{"compound": "hydroxylated α-Al2O3(1-102) surface with 4.1 terminal and 4.1 bridging OH groups per nm²", "system": "Cl atom (bonded to Hf, and to Al of the surface; accepting an H bond from O; one of 2 alike) of intact adsorbed HfCl4, coverage 0.82 × 10¹⁴ cm⁻²", "method": "HSE06 ΔSCF on r2SCAN+rVV10 geometries", "remark": "not checked against measurements; a bond of the surface opens", "core-level Cl 2p3/2 binding-energy shift (relative to Cl bonded to Hf in gaseous HfCl4) [eV]": -2.51}
{"compound": "clean monoclinic HfO2(-111) slab", "system": "Cl atom (bonded to 2 Hf of the surface) of reacted WCl6 (split into Cl5W (on Hf and O) and Cl (on Hf)), coverage 0.76 × 10¹⁴ cm⁻²", "method": "r2SCAN ΔSCF on r2SCAN+rVV10 geometries", "remark": "not checked against measurements; other products may be lower", "core-level Cl 2p3/2 binding-energy shift (relative to Cl bonded to W in gaseous WCl6) [eV]": -1.93, "initial-state part of the Cl 2p3/2 shift (relative to Cl bonded to W in gaseous WCl6) [eV]": -1.28, "final-state (screening) part of the Cl 2p3/2 shift (relative to Cl bonded to W in gaseous WCl6) [eV]": -0.65}
{"compound": "clean Mo(110)", "system": "Cl atom (bonded to 3 Mo of the surface; one of 4 alike) of reacted WCl6 (split into Cl2W (on Mo) and 4 × Cl (on Mo)), coverage 0.89 × 10¹⁴ cm⁻²", "method": "r2SCAN ΔSCF on r2SCAN+rVV10 geometries", "remark": "not checked against measurements; other products may be lower", "core-level Cl 2p3/2 binding-energy shift (relative to Cl bonded to W in gaseous WCl6, after adding the adsorbate-free surface's work function) [eV]": -1.71, "initial-state part of the Cl 2p3/2 shift (relative to Cl bonded to W in gaseous WCl6, after adding the adsorbate-free surface's work function) [eV]": 0.46, "final-state (screening) part of the Cl 2p3/2 shift (relative to Cl bonded to W in gaseous WCl6, after adding the adsorbate-free surface's work function) [eV]": -2.17}
{"compound": "hydroxyl-covered wurtzite-type ZnO(0001) bearing 5.6 bridge-bonded OH groups per square nanometer", "system": "Cl atom (bonded to O and Zn of the surface; accepting an H bond from O) of reacted Cl2 (split into Cl (on Zn) and Cl (on O and Zn)), coverage 0.92 × 10¹⁴ cm⁻²", "method": "PBEsol ΔSCF on r2SCAN+rVV10 geometries", "remark": "not checked against measurements; the slab has an unscreened polarization field; other products may be lower; less sure, as electrons probably drifted into a level that the hole pulls down", "core-level Cl 2p3/2 binding-energy shift (relative to Cl bonded to Cl in gaseous Cl2) [eV]": -4.03}